Simulation summary

crystal & system & functional & remark & result \\
\hline
wurtzite GaN & vacant Ga site paired with a Be-for-Ga substitution (VGa–BeGa), net spin 2 μB at charge +2 and 1 μB at charge +1 & DD-r2SCAN + one-dimensional multiphonon theory with HSE06 coupling & the same atoms are lower as another defect; from an extrapolated curve; such values missed their lab check badly, and real capture can be far faster & direct NMP hole capture cross section, 300 K, charge state +1 1.1e-17 cm² \\
baddeleyite-type HfO$_2$ & N in an interstitial position paired with a Ti-for-Hf substitution (N$_{\mathrm{i}}$–Ti$_{\mathrm{Hf}}$), net spin 0 μB at charge +1 and 1 μB at charge 0, in a metastable form at charge +1 & HISS + one-dimensional multiphonon theory with HSE06 coupling & a lower electronic state was found; one charge is never the lowest (negative U); the host also self-traps holes; depends on where the coupling is taken; such values missed their lab check badly, and real capture can be far faster & direct NMP hole capture cross section, 300 K, charge state 0 8.6e-16 cm² \\
c-Si & C in an interstitial position paired with substitutional N (C$_{\mathrm{i}}$–N$_{\mathrm{Si}}$), net spin 0 μB at charge +1 and 1 μB at charge 0 & HISS + one-dimensional multiphonon theory with HSE06 coupling & the carrier changes its orbital on the way; such values missed their lab check badly, and real capture can be far faster & direct NMP hole capture cross section, 300 K, charge state 0 3e-16 cm² \\
4H-SiC & H in an interstitial position paired with a Sc-for-Si substitution (H$_{\mathrm{i}}$–Sc$_{\mathrm{Si}}$), on the quasi-cubic site of Si, net spin 1 μB at charge -1 and 0 μB at charge -2, in a metastable form at charge -1 & HSE06 + one-dimensional multiphonon theory & one charge is never the lowest (negative U); such values missed their lab check badly, and real capture can be far faster & electron capture cross-section σ$_n$ at 300 K via direct multiphonon emission, defect charge q = -1 before capture 3.5e-20 cm²; electron capture cross-section σ$_n$ at 150 K via direct multiphonon emission, defect charge q = -1 before capture 2.7e-21 cm²; electron capture cross-section σ$_n$ at 450 K via direct multiphonon emission, defect charge q = -1 before capture 2.3e-19 cm²; direct multiphonon electron capture coefficient at 300 K for the defect in charge state -1 6.9e-13 cm³/s; E$_σ$ for electron capture near 300 K, initial charge state q = -1 0.11 eV \\
alpha-Al$_2$O$_3$ & vacant O site paired with a C-for-O substitution (VO–CO), net spin 0 μB at charge 0 and 1 μB at charge -1 & r2SCAN + one-dimensional multiphonon theory with HSE06 coupling & a lower electronic state was found; such values missed their lab check badly, and real capture can be far faster & electron capture cross-section σ$_n$ at 300 K via direct multiphonon emission, defect charge q = 0 before capture 4.7e-18 cm² \\